Simulation summary

| compound | space group | system | theory | remark | result |
|---|---|---|---|---|---|
| TaFeNi2 | Amm2, #38 | - | EAM (force field) | - | lowest optical-branch frequency at the BZ center (negative for an imaginary mode) 94.29 1/cm |
| PbBiPO6 | P312, #149 | - | DFT-PBEsol | - | lowest optical-branch frequency at the BZ center (negative for an imaginary mode) 70.72 1/cm |
| Cr2Cu5Ni | I4/mmm, #139 | - | PET-OMat-S (machine-learned potential) | - | lowest optical-branch frequency at the BZ center (negative for an imaginary mode) 78.66 1/cm |
| Nb2Se | P4/nmm, #129 | - | GFN1-xTB (tight binding) | doubtful: it relaxed to a cell whose proportions differ from the given one's by over 8% | lowest optical-branch frequency at the BZ center (negative for an imaginary mode) 50.79 1/cm |
| MgMn2GeO6 | R3, #146 | - | MACE-MPA-0 (machine-learned potential) | not the ground state | lowest optical-branch frequency at the BZ center (negative for an imaginary mode) 162.7 1/cm |
| CoAg5Al | I4mm, #107 | - | PET-OMat-S (machine-learned potential) | - | lowest optical-branch frequency at the BZ center (negative for an imaginary mode) 47.38 1/cm |
| Si3As4 | P-43m | -4.5% uniaxial strain along [111] | BLYP | - | lowest optical-branch frequency at the BZ center (negative for an imaginary mode) 103.0 1/cm |
| Fe2Al | P-3m1, #164 | - | PET-OMat-S (machine-learned potential) | - | lowest optical-branch frequency at the BZ center (negative for an imaginary mode) 182.4 1/cm |
| RbK4AgAs2 | R-3m, #166 | - | MACE-MPA-0 (machine-learned potential) | - | lowest optical-branch frequency at the BZ center (negative for an imaginary mode) 43.67 1/cm |
| CFN | I4mm | at 4 GPa | PET-OMAD-S+D3(BJ) (machine-learned potential) | - | lowest optical-branch frequency at the BZ center (negative for an imaginary mode) 195.5 1/cm |
| ScBiO4 | Cmmm | - | DFT-PBEsol | - | lowest optical-branch frequency at the BZ center (negative for an imaginary mode) 92.77 1/cm; reflectivity at 589 nm 21.32 %; n at 589 nm 2.627; optical constant k at λ = 589 nm 0.447; n at 193 nm 2.183 |
| Li4NCl | R-3m, #166 | +3% biaxial strain parallel to (10-10) | DFT-PBEsol | - | lowest optical-branch frequency at the BZ center (negative for an imaginary mode) 118.3 1/cm; average high-frequency dielectric constant 4.091; directionally averaged long-wavelength refractive index 2.022 |